Calculations on Pb4CdS3Se2 (I4/mmm) (-2.4% uniaxial strain along [001]) with evGW0@r2SCAN yield a calculated band-gap energy of 0.96 eV. With SevenNet-0 (machine-learned potential), we obtain for rhombohedral Pb₇S₃Se₃Te (No. 160) (+2% biaxial strain in (0001), no Poisson relaxation) a strain energy of 6.681 meV/atom and a mean in-plane stress σ_∥ (positive = tensile) of 1.738 GPa.